First-principles data

clean bixbyite Y2O3(111) surface, surface Y atom (bonded to 5 O, and to 2 O of the adsorbate; 1.1 Å below the adsorbate-free surface's top heavy atom) beside reacted acetylacetone (enol) (split into C5H7O2 (on Y) and H (on O)), coverage 0.52 per nm² by PBEsol ΔSCF on r2SCAN+rVV10 geometries (remark: its lab check passed, but had no case like this; its calibration, in a metal, may not carry over; other products may be lower; less sure for a transition metal in a compound) -> core-level Y 3d5/2 binding energy (from the vacuum level of the adsorbate-free surface, calibrated to one measured line) 160.99 eV